First-principles data

Task: estimate the r²SCAN result for Y2ZrN3 in P-3m1 (at 8 GPa).
Answer: relative change in volume ΔV/V_0 -3.650 %

Task: estimate the GGA-PBEsol result for Rb2NaAgTiTe4 in C222 (remark: without LO-TO splitting).
Answer: highest optical phonon frequency at Γ 280 cm⁻¹

Q: What does HSE give for La3ZnIn2 in P4/mmm?
A: The lowest zone-center optical phonon frequency (negative if imaginary) is 60.69 cm⁻¹.

Q: What does HSE give for In2As in P63/mmc?
A: The lowest zone-center optical phonon frequency (negative if imaginary) is -59.55 cm⁻¹.

Task: estimate the r²SCAN result for InGa2AlSb4 in I-4 (remark: without LO-TO splitting).
Answer: highest optical phonon frequency at Γ 301 cm⁻¹

Task: estimate the GGA-PBEsol result for GaAl2P3 in P3m1 (+3% uniaxial strain along [0001]).
Answer: theoretical band gap 1.3 eV

Task: estimate the WC result for CrMn2Ni in Fm-3m (remark: doubtful).
Answer: magnetic moment per atom 1.2 μB per atom

Task: estimate the SevenNet-0 (machine-learned potential) result for Cd2ZnTe3 in P3m1 (+1% biaxial strain in the (0001) plane, other dimensions held).
Answer: lowest zone-center optical phonon frequency (negative if imaginary) 28.14 cm⁻¹

Q: What does r2SCAN+rVV10 give for Sr2Fe3O5 in Cmmm?
A: The near-Fermi-level density of states (DOS, window half-width ≈ 0.2 eV) is 0.213 states/eV per atom, the spin polarization near the Fermi level is -63.80 % and the largest on-site spin moment is 3.399 μ_B.

Q: What does rVV10 give for Ta2WRu3 in Amm2?
A: The near-Fermi-level density of states (DOS, window half-width ≈ 0.2 eV) is 0.774 states/eV per atom.

Q: What does GGA-PBEsol give for LiTlTiF6 in P312?
A: The lowest zone-center optical phonon frequency (negative if imaginary) is 49.98 cm⁻¹.

Task: estimate the r2SCAN+rVV10 result for Hf2ZnNi3Al2 in P-4m2.
Answer: near-Fermi-level density of states (DOS, window half-width ≈ 0.2 eV) 0.452 states/eV per atom

Task: estimate the r²SCAN result for ScAlN2 in P-4m2.
Answer: lowest zone-center optical phonon frequency (negative if imaginary) 280.7 cm⁻¹, κ_l,avg (300 K) 91.87 W/m·K, κ_L perpendicular to c at room temperature 106.2 W/m·K, c-axis lattice thermal conductivity at room temperature 63.15 W/m·K and orientation-averaged phonon thermal conductivity at room temperature for isotopically pure material 91.94 W/m·K

Q: What does GGA-PBEsol give for CaBiPO6 in P312?
A: The C33 is 124.0 GPa, the C44 is 42.19 GPa, the Poisson's ratio (Voigt–Reuss–Hill average) is 0.294, the polycrystalline longitudinal elastic wave velocity v_l is 5.681 km/s, the polycrystalline transverse sound velocity is 3.069 km/s and the θ_D from elastic constants is 441.4 K.

Task: estimate the DFT-LDA result for Li2GeSe2Te in Imm2 (+3% biaxial strain in the (001) plane, other dimensions held).
Answer: theoretical lowest direct bandgap 0.883 eV

Task: estimate the HSE06+BSE result for Al2B3N5 in Imm2.
Answer: RI at 589 nm (incl. excitons) 2.189